Computed values

formula  symmetry  case  theory  result  experimental value
CoNiGeSi  Pmn21  -  GGA-PBEsol  electronic density of states near the Fermi level (within about 0.2 eV) 0.353 states/eV per atom  -
TiGeSi  C2/c  +0.5% uniaxial strain along [100]  GGA-PBE  electronic density of states near the Fermi level (within about 0.2 eV) 0.368 states/eV per atom; strain energy 0.233 meV atom⁻¹; stress along the uniaxial loading direction (positive for tension) 1.172 GPa  -
NbN  Fm-3m  -  GGA-PBE  electronic density of states near the Fermi level (within about 0.2 eV) 0.497 states/eV per atom  -
MnAu2  I4/mmm  (001) in-plane biaxial strain of +3%  r2SCAN meta-GGA  electronic density of states near the Fermi level (within about 0.2 eV) 0.333 states/eV per atom; average Fermi velocity 8.303 10⁵ m/s; spin polarization P close to the Fermi level -17.87 %; maximum atom-resolved spin moment 4.103 Bohr magnetons  unstrained MnAu2 (tetragonal, I4/mmm): ordered moment 3.04 μB (for Mn, 290 K)